{"formula": "orthorhombic Rh5Be7", "sg": "#71", "xc": "DFT (r2SCAN)", "D(E_F) [per eV per atom]": 0.22}
{"formula": "orthorhombic BaPdZn2", "sg": "#63", "xc": "DFT (r2SCAN)", "D(E_F) [per eV per atom]": 0.45}
{"formula": "LaAuAl6", "sg": "P4/mmm", "xc": "DFT (r2SCAN)", "D(E_F) [per eV per atom]": 0.24}
{"formula": "orthorhombic HfAlSi", "sg": "#63", "xc": "DFT (r2SCAN)", "D(E_F) [per eV per atom]": 0.43}
{"formula": "trigonal HfTi3Sb2As2", "sg": "#156", "xc": "DFT (r2SCAN)", "D(E_F) [per eV per atom]": 0.38}
{"formula": "orthorhombic Y2InBi", "sg": "#63", "xc": "r2SCAN+rVV10", "D(E_F) [per eV per atom]": 0.48}
{"formula": "Mg2ZnAl", "sg": "Pmmm", "xc": "DFT (r2SCAN)", "D(E_F) [per eV per atom]": 0.33}
{"formula": "tetragonal Ti5Nb2Pd", "sg": "#139", "xc": "DFT (r2SCAN)", "D(E_F) [per eV per atom]": 1.28}
{"formula": "monoclinic MgIr", "sg": "#12", "xc": "DFT (r2SCAN)", "D(E_F) [per eV per atom]": 0.28}
{"formula": "cubic AgSeF6", "sg": "#225", "xc": "DFT (r2SCAN)", "D(E_F) [per eV per atom]": 0.16}
{"formula": "Sc3MgAl", "sg": "Cmcm", "xc": "DFT (r2SCAN)", "D(E_F) [per eV per atom]": 0.68}
{"formula": "orthorhombic Mg3In13", "sg": "#38", "xc": "DFT (r2SCAN)", "D(E_F) [per eV per atom]": 0.39}
{"formula": "trigonal SrCaMg2Sn2", "sg": "#164", "xc": "DFT (r2SCAN)", "D(E_F) [per eV per atom]": 0.13}
{"formula": "HfPtSi", "sg": "Pnma", "xc": "DFT (r2SCAN)", "D(E_F) [per eV per atom]": 0.067}
{"formula": "tetragonal La2Mn3IrSi4", "sg": "#115", "xc": "DFT (r2SCAN)", "D(E_F) [per eV per atom]": 0.41}
{"formula": "tetragonal NbNi4Zn5", "sg": "#123", "xc": "DFT (r2SCAN)", "D(E_F) [per eV per atom]": 0.51}
{"formula": "orthorhombic Gd3Ni5Al19", "sg": "#63", "xc": "DFT (r2SCAN)", "D(E_F) [per eV per atom]": 0.25}
{"formula": "tetragonal YTaSn", "sg": "#129", "xc": "DFT (r2SCAN)", "D(E_F) [per eV per atom]": 0.39}
{"formula": "monoclinic YCuZn11", "sg": "#12", "xc": "DFT (r2SCAN)", "D(E_F) [per eV per atom]": 0.23}
{"formula": "tetragonal Cu4AlS4", "sg": "#121", "xc": "DFT (r2SCAN)", "D(E_F) [per eV per atom]": 0.39}
{"formula": "Ta3Rh3Pd2", "sg": "Pmmm", "xc": "DFT (r2SCAN)", "D(E_F) [per eV per atom]": 0.73}
{"formula": "tetragonal Nb14WIn", "sg": "#123", "xc": "DFT (r2SCAN)", "D(E_F) [per eV per atom]": 1.12}
{"formula": "rhombohedral MgIr3B", "sg": "#166", "xc": "DFT (r2SCAN)", "D(E_F) [per eV per atom]": 0.58}
{"formula": "rhombohedral Y8CAs3Se3", "sg": "#166", "xc": "r2SCAN+rVV10", "D(E_F) [per eV per atom]": 0.48}
{"formula": "orthorhombic Ag3CrS4", "sg": "#31", "xc": "DFT (r2SCAN)", "D(E_F) [per eV per atom]": 0.45}
{"formula": "CaHgSn", "sg": "P63/mmc", "xc": "DFT (r2SCAN)", "D(E_F) [per eV per atom]": 0.17}
{"formula": "ZnIn2GaSn2", "sg": "Ibam", "xc": "DFT (r2SCAN)", "D(E_F) [per eV per atom]": 0.44}
{"formula": "cubic Fe15Rh", "sg": "#221", "xc": "DFT (r2SCAN)", "D(E_F) [per eV per atom]": 0.75}
{"formula": "tetragonal Sc5PtIn4", "sg": "#123", "xc": "DFT (r2SCAN)", "D(E_F) [per eV per atom]": 0.59}
{"formula": "La5CoIn2", "sg": "Pbam", "xc": "DFT (r2SCAN)", "D(E_F) [per eV per atom]": 0.88}
{"formula": "monoclinic Ca4RhPd", "sg": "#15", "xc": "DFT (r2SCAN)", "D(E_F) [per eV per atom]": 0.45}
{"formula": "tetragonal HfNb2Te2", "sg": "#139", "xc": "r2SCAN+rVV10", "D(E_F) [per eV per atom]": 0.60}